Calculated properties

Compound, Case, Theory, Remark, Result
"Si(100)-(2×1), with one H on each dimer atom", "SnCl4 adsorbed, 1.18 nm² cell", optB88-vdW//r2SCAN+rVV10, not checked against measurements, E_ads of the molecule (negative = bound) -0.50 eV
"aqueous Si(OSiH3)F2-OSiH3 + HF2⁻ reaction (Si–O cleavage, SiO2 cluster model)", "3 additional explicit water molecules, 1 M etchant, associative mechanism", r2SCAN-D4/SMD//B3LYP-D4, this method missed its lab check, Gibbs free energy barrier at 25 °C (largest rise from the reactants or any preceding minimum) 23.2 kJ mol⁻¹; log10 of the Eyring rate constant per bond (s⁻¹) at 25 °C and 1 M etchant 8.7
CH2CHCH on Si-terminated C54-TiSi2(111), -, rev-vdW-DF2, this method missed its lab check, "E_f (vs. CH4(g), H2(g)) 2.72 eV"
Ga-Zn-O in the amorphous phase (Ga:Zn at. ratio 1:2), "Zn atom (neighbours O at 1.92, 1.92, 2.02 and 2.32 Å; nearest metal Ga at 2.87 Å; 2.09 Å from the defect) at an O vacancy (charge +1; the missing O was bonded to 4 Zn; nearest metals Zn at 1.7 Å, Zn at 2.1 Å, Zn at 2.1 Å, Zn at 2.6 Å and Zn at 3.2 Å)", HSE06 on r2SCAN geometries, not checked against measurements; a learned potential made the glass; the isotropic part lacks core polarization; this form is never the stable one in HSE06, a_iso(⁶⁷Zn) 15.4 MHz; smallest-magnitude principal value of the ⁶⁷Zn hyperfine tensor 10.0 MHz; zinc-67 principal hyperfine parameter A of intermediate magnitude 14.8 MHz; largest-magnitude principal value of the ⁶⁷Zn hyperfine tensor 21.4 MHz
Ti(NMe2)4 adsorbed on amorphous InGaZnO4 with 6.9 OH per nm², "molecular adsorbate, areal density 0.86 nm⁻²", r2SCAN+rVV10, "one small patch, and a learned potential made the glass; the surface is metastable, as it has a lower form", shortest bond from adsorbate Ti to surface O 2.07 angstrom; shortest bond from adsorbate N to surface Ga 1.99 angstrom; d_min(H···N) for O-H···N hydrogen bonds donated by the surface 1.88 angstrom; largest change in Ti–N bond distance upon adsorption 0.257 angstrom; largest change in C–N bond distance upon adsorption 0.025 angstrom; largest change in C–H bond distance upon adsorption -0.012 angstrom
gaseous CrS3, name: chromium trisulfide, r2SCAN-D4//ωB97X-D3(BJ), not checked against measurements, vertical ionisation energy (VIE) 9.23 eV; adiabatic IE with rearrangement upon ionization 7.98 eV; adiabatic EA 3.61 eV
gas-phase dissociation GeEtCl⁺ → GeCl + C2H5⁺, -, ωB97M-V//ωB97X-D3(BJ), not checked against measurements, E_diss at 0 K 2.07 eV
gas-phase ion-pair formation e⁻ + SiMe3F → SiMe2F⁺ + CH3⁻ + e⁻, -, B2GP-PLYP-D3(BJ)//ωB97X-D3(BJ), not checked against measurements, thermodynamic energy threshold E_thr at 0 K 10.72 eV